{"formula": "the reaction C2H6* → 2 CH3* on Al-terminated RuAl(100)", "xc": "RPBE//rev-vdW-DF2", "activation energy (E_a) relative to the adsorbed reactant state [eV]": 2.44, "E_TS − E(gas-phase reactant) [eV]": 2.52}
{"formula": "formation of MoO(NH)* and H* from Mo(NH)(OH)* on the Mo/N-terminated β-Mo₂N(001) slab", "xc": "RPBE//rev-vdW-DF2", "activation energy (E_a) relative to the adsorbed reactant state [eV]": 0.89}
{"formula": "reaction Ni(CH3CH(CH2)CH3)(tmeda)Cl* → Ni(CH3C(CH2)CH3)(tmeda)Cl* + H* on Al/Ni-terminated NiAl(110)", "case": "tmeda: tetramethylethylenediamine", "xc": "RPBE//rev-vdW-DF2", "activation energy (E_a) relative to the adsorbed reactant state [eV]": 1.52}
{"formula": "dissociation of adsorbed SiH₃N(CH₃)₂ into adsorbed SiH₂N(CH₃)₂ and H on Mo(110)", "xc": "optB88-vdW//rev-vdW-DF2", "remark": "the same calculation in rev-vdW-DF2 missed its lab check; it probably has a faster way to split", "activation energy (E_a) relative to the adsorbed reactant state [eV]": 0.05, "E_TS − E(gas-phase reactant) [eV]": -2.82}
{"formula": "reaction Ru(cymene)(tmm)* → Ru(cyclo[C(CH(CH3)2)CHCHC(CH2)CHCH])(tmm)* + H* on Ru(0001)", "case": "cymene: p-cymene, tmm: trimethylenemethane", "xc": "optB88-vdW//rev-vdW-DF2", "remark": "the same calculation in rev-vdW-DF2 missed its lab check", "activation energy (E_a) relative to the adsorbed reactant state [eV]": 0.41, "E_TS − E(gas-phase reactant) [eV]": -1.32}
{"formula": "CHNH₂* → CNH₂* + H* on the Al-terminated θ-CuAl₂(001) surface", "xc": "optB88-vdW//rev-vdW-DF2", "remark": "the same calculation in rev-vdW-DF2 missed its lab check", "activation energy (E_a) relative to the adsorbed reactant state [eV]": 1.69}
{"formula": "splitting of surface-bound Ta(NH)Cl₃ into surface-bound TaCl₃ and NH on the nitrogen-terminated (101̄1) face of the epsilon phase of TaN", "xc": "optB88-vdW//rev-vdW-DF2", "remark": "the same calculation in rev-vdW-DF2 missed its lab check; the saddle has no imaginary mode on a rigid slab; the barrier may be too low, as DFT didn't follow the whole path", "activation energy (E_a) relative to the adsorbed reactant state [eV]": 0.66}
{"formula": "the reaction CH3C(CH2)CH3* → CH3C(CH2)CH2* + H* on Si-terminated Mo3Si(110)", "xc": "rev-vdW-DF2", "remark": "this method missed its lab check", "activation energy (E_a) relative to the adsorbed reactant state [eV]": 0.55, "E_TS − E(gas-phase reactant) [eV]": -0.05}